DFT results

hybrid DFT (HSE06) run on cubic ordered Ba0.5Sr0.5TiO3 (space group #225) (remark: doubtful: the cell and its end members may not have kept one structure) finished: energy of mixing from SrTiO3 and BaTiO3 in the R-3c structure = 6.905 meV/atom